Formula, Space group, System, Functional, Formation energy [eV]
YNi₄Al, #65, "neutral V_Y defect, 36-site supercell, all Δμ = 0 relative to the elemental phases", r2SCAN+rVV10, 4.86